Calculated properties

(1 1 0) Al2InTi3 surface (space group P4/mmm, no. 123), film thickness 8.1 Å by DFT (LDA) -> density of states N(E) averaged over approximately E_F ± 0.2 eV 1.183 states/eV per atom
AISe (space group R-3m, no. 166), copper-on-silver substitution, site fraction 1/7 by DFT-r2SCAN -> ΔE_sub 0.5 eV
SSe2TeZn4 (space group I-42m, no. 121) by DFT-r2SCAN -> m_e* 0.14 m_0
AlB2BaGaO7 (space group R3, no. 146) by DFT-r2SCAN -> absorption edge at α = 10 μm⁻¹ 6.830 eV, spectral reflectance at 589 nm 5.300 %, index of refraction at 589 nm 1.598, extinction coefficient k at 589 nm 0.000, index of refraction at 193 nm 1.856, extinction coefficient k at 193 nm 0.104
(1 1 0) Mo3TaTi2 surface (space group P4mm, no. 99), film thickness 8.9 Å by EAM (force field) -> surface formation energy 1.9 J/m²
stannite Cu2HgGeS4 (space group I-42m), Sc substituting for Ge, 1 in 4 by DFT-r2SCAN -> unit cell dimension a 5.502 Å, length of lattice vector c 10.70 Å, average bond length at the dopant site (4 nearest neighbors) 2.436 Å, per-atom volume change ΔV/V_0 1.688 %
chalcopyrite zinc germanium diphosphide, nickel-on-zinc substitution, site fraction 1/8 by PBEsol+DMFT -> largest screened d-shell local moment in the paramagnetic phase 0.269 μ_B, largest instantaneous d-shell magnetic moment 0.936 μ_B
monoclinic digallium trisulfide (space group Cc, no. 9), lithium-on-gallium substitution (site 1 of 2), site fraction 1/24 by r2SCAN+rVV10 (remark: doubtful: the moment doesn't fit the electron count, so bands are partly filled on this k-mesh) -> total magnetic moment per cell 1.021 μ_B, maximum spin magnetic moment on a single atom 0.440 μ_B
W3Si4 (space group I4/mmm), (100) surface, 7.9 Å film by DFT-PBEsol -> calculated energy gap 0.0 eV
(1 0 1) F4O2Rb2Te surface (space group I4/m, no. 87), film thickness 5.1 Å by DFT-HSE06 -> calculated minimum direct band gap 5.525 eV
RbKAu2S2 (space group Amm2), Ag substituting for Au, 25% Ag by DFT-HSE06 -> unit cell dimension a 6.684 Å, unit cell dimension b 6.571 Å, length of lattice vector c 8.207 Å, average bond length at the dopant site (2 nearest neighbors) 2.366 Å, per-atom volume change ΔV/V_0 -1.375 %
Mo4Nb3W (space group P4/mmm, no. 123), neutral molybdenum vacancy (14-fold site), 32-atom supercell by optB88-vdW -> density of states N(E) averaged over approximately E_F ± 0.4 eV 0.714 states/eV per atom
La3Pt3Ge (space group P-1), Zn substituting for Ge, 1 in 4 by DFT-PBEsol -> ΔE_sub 0.6 eV
Co3Ga4Mn (space group P4/mmm, no. 123), iron-on-cobalt substitution (8-fold site), site fraction 1/12 by r2SCAN+rVV10 (remark: doubtful: the cells may be in different spin or electronic states, so their differences needn't come from the stated change) -> ΔE_sub 0.1 eV
BeSe2TeZn2 (space group P3m1, no. 156), neutral zinc-on-tellurium antisite defect, 24-atom supercell, referenced to the pure elements by WC (remark: doubtful: it includes the strain energy of another functional's geometry) -> formation energy 4.1 eV
Ag6Al6MoTi2W (space group Fmmm, no. 69) by DFT-PBEsol -> bulk modulus B 130 GPa
CoCrMgS4 (space group Imma, no. 74), neutral sulfur vacancy (next to 2 Co, 1 Cr and 1 Mg), 28-atom supercell by DFT-PBEsol -> mean outward relaxation of the nearest neighbours around the defect 0.023 Å, maximum host-atom displacement 0.122 Å
S4Te4VW3 (space group P3m1, no. 156), selenium-on-tellurium substitution (site 2 of 4), site fraction 1/16 by DFT (LDA) -> density of states N(E) averaged over approximately E_F ± 0.4 eV 0.261 states/eV per atom, spin polarization near E_F -11.30 %, total magnetic moment per cell 3.396 μ_B, maximum spin magnetic moment on a single atom 0.663 μ_B
(10-10) AuCu2Y4Zn surface (space group R-3m, no. 166), film thickness 5.7 Å by BLYP -> density of states N(E) averaged over approximately E_F ± 0.2 eV 0.854 states/eV per atom
Se4Zr3, (001) surface slab, around 12 angstroms thick, outermost selenium swapped out for tellurium by DFT-r2SCAN -> work function Φ 4.6 eV
NbTiV4 (space group F-43m, no. 216), tungsten-on-niobium substitution, site fraction 1/4 by DFT-r2SCAN -> ΔE_sub -0.3 eV
Mg2TiZr2 (space group I4/mmm, no. 139), neutral zirconium interstitial, 65-atom supercell, referenced to the pure elements by SOGGA (remark: doubtful: it includes the strain energy of another functional's geometry) -> formation energy 2.7 eV
Ag9Bi2Y (space group P-1, no. 2) by r2SCAN+SOC -> density of states N(E) averaged over approximately E_F ± 0.4 eV 0.403 states/eV per atom
(10-10) Ni2W surface (space group P6/mmm, no. 191), film thickness 3.5 Å by MACE-MPA-0 (machine-learned potential) -> surface formation energy 2.5 J/m²
IrO8V2W (space group Imm2, no. 44), neutral oxygen vacancy (site 2 of 4), 36-atom supercell, referenced to the pure elements by DFT-HSE06 (remark: doubtful: it includes the strain energy of another functional's geometry) -> formation energy 4.3 eV
As3CdCsMg3 (space group Pmm2, no. 25), neutral interstitial fluorine atom, 32-atom supercell, referenced to the pure elements by DFT-PBEsol -> formation energy -3.1 eV
In2Al2AsSb3 (space group P1), (010) surface, 11.0 Å film by DFT-HSE06 -> surface formation energy 0.5 J/m²
Cd7Se6Te (space group I-4m2, no. 119), arsenic-on-selenium substitution (site 2 of 3), site fraction 1/12 by DFT-r2SCAN (remark: doubtful) -> total magnetic moment per cell 0.402 μ_B, maximum spin magnetic moment on a single atom 0.164 μ_B
PtRuScSn (space group I-4m2, no. 119) by HSE12 -> density of states N(E) averaged over approximately E_F ± 0.4 eV 0.187 states/eV per atom
barium zirconium oxide (space group I4/mcm, no. 140), gallium-on-zirconium substitution, site fraction 1/6 by DFT-PBEsol -> unit cell dimension a 5.866 Å, length of lattice vector c 8.304 Å, average bond length at the dopant site (6 nearest neighbors) 2.032 Å, per-atom volume change ΔV/V_0 -1.974 %
(0 1 0) CuNi3 surface (space group C2/m, no. 12), film thickness 3.7 Å by HISS (remark: doubtful: it includes the strain energy of another functional's geometry) -> surface formation energy 1.6 J/m²
(0 0 1) Br4HK5 surface (space group I4/mmm, no. 139), film thickness 16.0 Å by DFT-r2SCAN -> surface formation energy 0.1 J/m²